{"compound": "KZnMnBr5", "space_group": "C2/c", "method": "r2SCAN+U+rVV10", "VB1–VB2 splitting in the spin channel of the VBM [eV]": 0.00}
{"compound": "Rb3CeHo2S6", "space_group": "C2/m", "method": "r2SCAN+rVV10", "VB1–VB2 splitting in the spin channel of the VBM [eV]": 1.98, "splitting between the highest spin-up and highest spin-down valence states [eV]": 1.95}
{"compound": "BaAlRuO6", "space_group": "P312", "method": "DFT (r2SCAN)", "VB1–VB2 splitting in the spin channel of the VBM [eV]": 0.64}
{"compound": "HgPdF4", "space_group": "P2_1/c", "method": "DFT (r2SCAN)", "VB1–VB2 splitting in the spin channel of the VBM [eV]": 0.00}
{"compound": "Ba3CdTc2O9", "space_group": "P-3m1", "method": "DFT (r2SCAN)", "VB1–VB2 splitting in the spin channel of the VBM [eV]": 0.00}
{"compound": "Sr2ScMoO6", "space_group": "C2/m", "method": "r2SCAN+U", "VB1–VB2 splitting in the spin channel of the VBM [eV]": 1.55}
{"compound": "BaIrO4", "space_group": "P-1", "method": "DFT (r2SCAN)", "VB1–VB2 splitting in the spin channel of the VBM [eV]": 0.00}
{"compound": "SrEuAg2Te2F2", "space_group": "P4mm", "method": "DFT (r2SCAN)", "VB1–VB2 splitting in the spin channel of the VBM [eV]": 0.00, "splitting between the highest spin-up and highest spin-down valence states [eV]": 1.31}
{"compound": "LiAg2PuO4", "space_group": "P2/m", "method": "DFT (r2SCAN)", "VB1–VB2 splitting in the spin channel of the VBM [eV]": 0.20}
{"compound": "K2AgMnBr5", "space_group": "Cmc2_1", "method": "r2SCAN+U+rVV10", "VB1–VB2 splitting in the spin channel of the VBM [eV]": 0.00}
{"compound": "InCrVF6", "space_group": "P312", "method": "r2SCAN+U", "VB1–VB2 splitting in the spin channel of the VBM [eV]": 0.00, "splitting between the highest spin-up and highest spin-down valence states [eV]": 1.99}
{"compound": "LiBaPuO3", "space_group": "P2_1/m", "method": "DFT (r2SCAN)", "VB1–VB2 splitting in the spin channel of the VBM [eV]": 0.02}
{"compound": "KIn2NpCl6", "space_group": "R3", "method": "r2SCAN+rVV10", "VB1–VB2 splitting in the spin channel of the VBM [eV]": 0.12, "splitting between the highest spin-up and highest spin-down valence states [eV]": 1.31}
{"compound": "Cu2InO4", "space_group": "I41/a", "method": "DFT (r2SCAN)", "VB1–VB2 splitting in the spin channel of the VBM [eV]": 0.96}
{"compound": "Fr2AmF6", "space_group": "P-3m1", "method": "DFT (r2SCAN)", "VB1–VB2 splitting in the spin channel of the VBM [eV]": 0.34, "splitting between the highest spin-up and highest spin-down valence states [eV]": 2.12}
{"compound": "ZnMnSiO4", "space_group": "Cmcm", "method": "r2SCAN+U", "VB1–VB2 splitting in the spin channel of the VBM [eV]": 0.19}
{"compound": "alpha-chromia", "method": "r2SCAN+U", "VB1–VB2 splitting in the spin channel of the VBM [eV]": 0.00}
{"compound": "TiF3", "space_group": "Cmmm", "method": "r2SCAN+U", "VB1–VB2 splitting in the spin channel of the VBM [eV]": 0.30}
{"compound": "Sr2YPuO6", "space_group": "P2_1/c", "method": "DFT (r2SCAN)", "VB1–VB2 splitting in the spin channel of the VBM [eV]": 0.00}
{"compound": "Ni5O8", "space_group": "C2/m", "method": "r2SCAN+U", "VB1–VB2 splitting in the spin channel of the VBM [eV]": 0.03}
{"compound": "RbTcHCl6", "space_group": "P1", "method": "r2SCAN+rVV10", "VB1–VB2 splitting in the spin channel of the VBM [eV]": 0.13}
{"compound": "TlMnFeCl6", "space_group": "P312", "method": "r2SCAN+U+rVV10", "VB1–VB2 splitting in the spin channel of the VBM [eV]": 0.34}
{"compound": "pyrochlore Ce2Hf2O7", "method": "r2SCAN+U", "VB1–VB2 splitting in the spin channel of the VBM [eV]": 0.00, "splitting between the highest spin-up and highest spin-down valence states [eV]": 2.50}
{"compound": "CsTl2UCl6", "space_group": "R3", "method": "r2SCAN+U", "VB1–VB2 splitting in the spin channel of the VBM [eV]": 0.00, "splitting between the highest spin-up and highest spin-down valence states [eV]": 2.44}
{"compound": "KY2MnO5", "space_group": "Immm", "method": "r2SCAN+U", "VB1–VB2 splitting in the spin channel of the VBM [eV]": 1.05}
{"compound": "Tl2NiO4", "space_group": "Ima2", "method": "r2SCAN+U", "VB1–VB2 splitting in the spin channel of the VBM [eV]": 0.00}
{"compound": "LiAgPuS3", "space_group": "P21/m", "method": "DFT (r2SCAN)", "VB1–VB2 splitting in the spin channel of the VBM [eV]": 0.02}
{"compound": "Na2ZnCoF7", "space_group": "Imma", "method": "r2SCAN+U", "VB1–VB2 splitting in the spin channel of the VBM [eV]": 0.03}
{"compound": "La6TcBr10", "space_group": "P-1", "method": "r2SCAN+rVV10", "VB1–VB2 splitting in the spin channel of the VBM [eV]": 0.01}
{"compound": "U2SnS6", "space_group": "C2/m", "method": "r2SCAN+rVV10", "VB1–VB2 splitting in the spin channel of the VBM [eV]": 0.06}
{"compound": "CuMg14CoO16", "space_group": "Pmmm", "method": "r2SCAN+U", "VB1–VB2 splitting in the spin channel of the VBM [eV]": 0.61}
{"compound": "CrSiS3", "space_group": "R-3", "method": "r2SCAN+rVV10", "VB1–VB2 splitting in the spin channel of the VBM [eV]": 0.34}